Simulation summary

At the DFT (LDA) level, Sn substituting for Sb in In4PAsSb2 (P-4m2) (1 in 8) (remark: doubtful) shows a net spin moment of the cell of 0.179 μB and a largest spin moment on one atom of 0.061 μB.

According to r²SCAN+D3(BJ), Pt-site vanadium in 1T-PtS2 (No. 164) (16.7% V) (remark: doubtful) has a net spin moment of the cell of 1.074 μB.

According to r²SCAN+rVV10, Ru-site Nb in C54 RuAl2 (1 in 8) (remark: doubtful: the moment doesn't fit the electron count, so bands are partly filled on this k-mesh) has a net spin moment of the cell of 2.885 μB and a largest spin moment on one atom of 1.021 μB.

At the DFT-PBEsol level, Sc-site Ti in B1 ScSe (1 in 16) (remark: doubtful) shows a net spin moment of the cell of 0.583 μB and a largest spin moment on one atom of 0.664 μB.

At the DFT-PBEsol level, the neutral Li vacancy in tetragonal Li2SrSiO4 (No. 121) (32-atom cell) shows a net spin moment of the cell of 0.987 μB and a largest spin moment on one atom of 0.090 μB.

According to DFT-PBEsol, Si-site In (site 1 of 2) in monoclinic LaYSiO5 (No. 7) (1 in 4) has a net spin moment of the cell of 1 μB and a largest spin moment on one atom of 0.463 μB.

At the rev-vdW-DF2 level, Mg-site Bi (site 2 of 2) in orthorhombic MgS (No. 59) (1 in 24) shows a net spin moment of the cell of 1.008 μB.

According to PBEsol+SOC, neutral antisite Ca on the Sb sublattice in rhombohedral Ca2BiSbO6 (No. 146) (40-atom cell) has a net spin moment of the cell of 3.004 μB, a largest spin moment on one atom of 0.258 μB and a largest orbital moment on one atom, in size of 0.001 μB.

According to DFT-PBEsol, O-site F (5-fold site) in trigonal RbLiCrO4 (No. 159) (1 in 24) has a net spin moment of the cell of 1 μB and a largest spin moment on one atom of 0.711 μB.

At the DFT (r2SCAN) level, neutral antisite Zn on the Ti sublattice in tetragonal ZnTiN2 (No. 122) (40-atom cell) shows a net spin moment of the cell of 2 μB and a largest spin moment on one atom of 0.235 μB.

At the r²SCAN+rVV10 level, Li-site Zn in monoclinic Na2Li2RuO4 (No. 12) (1 in 6) (remark: not the ground state) shows a net spin moment of the cell of 5 μB and a largest spin moment on one atom of 1.093 μB.

According to DFT (r2SCAN), the neutral Po vacancy (site 2 of 2) in hexagonal Cs3PoSe (No. 174) (30-atom cell) (remark: doubtful: the moment doesn't fit the electron count, so bands are partly filled on this k-mesh) has a net spin moment of the cell of 1 μB and a largest spin moment on one atom of 0.016 μB.

According to optPBE-vdW, As substituting for Se (next to 1 Cd and 3 Mg) in Mg2Cd3SSe4 (Imm2) (1 in 12) has a net spin moment of the cell of 0.999 μB and a largest spin moment on one atom of 0.283 μB.

According to DFT-PBEsol, a neutral O interstitial in Sr4TiCoO8 (Cmmm) (28-atom cell) (remark: doubtful) has a net spin moment of the cell of 2 μB.

At the GAM level, Ni substituting for Cd in chalcopyrite CdGeAs2 (I-42d) (1 in 8) (remark: doubtful: the moment doesn't fit the electron count, so bands are partly filled on this k-mesh) shows a net spin moment of the cell of 1.185 μB and a largest spin moment on one atom of 0.576 μB.

According to DFT-PBEsol, Sn-site Bi in triclinic SnTiO3 (No. 2) (1 in 6) (remark: doubtful: it relaxed to a cell whose proportions differ from the given one's by over 8%) has a net spin moment of the cell of 0.998 μB and a largest spin moment on one atom of 0.169 μB.

According to vdW-DF-cx, Ti-site vanadium in trigonal TiMoSTe3 (No. 156) (1 in 4) (remark: doubtful: the moment doesn't fit the electron count, so bands are partly filled on this k-mesh) has a net spin moment of the cell of 1.453 μB and a largest spin moment on one atom of 1.058 μB.

According to TASK, Li-site Ni (site 2 of 2) in monoclinic Li3AlGa2O6 (No. 12) (1 in 12) has a net spin moment of the cell of 0.999 μB and a largest spin moment on one atom of 0.957 μB.

At the r²SCAN+rVV10 level, Si-site Mg in orthorhombic CuSiO3 (No. 51) (12.5% Mg) (remark: not the ground state) shows a net spin moment of the cell of 6 μB and a largest spin moment on one atom of 0.702 μB.

At the DFT (LDA) level, Se-site Sb (next to 3 Zr) in trigonal ZrSn3S6Se2 (No. 156) (1 in 6) (remark: doubtful: the moment doesn't fit the electron count, so bands are partly filled on this k-mesh) shows a net spin moment of the cell of 0.750 μB and a largest spin moment on one atom of 0.262 μB.

According to mBJ, Pt substituting for Si in Zn2SiO4 (I-42d) (1 in 4) has a net spin moment of the cell of 2 μB and a largest spin moment on one atom of 0.936 μB.

At the DFT (r2SCAN) level, neutral antisite Cr on the Tl sublattice in rhombohedral Tl2Cr2PbO8 (No. 166) (26-atom cell) shows a net spin moment of the cell of 5 μB.

According to DFT-PBEsol, a neutral O vacancy (site 3 of 4) in Co2P2O7 (P21/c) (44-atom cell) (remark: not the ground state) has a net spin moment of the cell of 24 μB and a largest spin moment on one atom of 2.563 μB.

According to DFT-PBEsol, S-site N (next to 1 Cd and 3 Mg) in monoclinic Mg2Cd3S3Se2 (No. 8) (1 in 9) (remark: doubtful: the moment doesn't fit the electron count, so bands are partly filled on this k-mesh) has a net spin moment of the cell of 0.537 μB and a largest spin moment on one atom of 0.085 μB.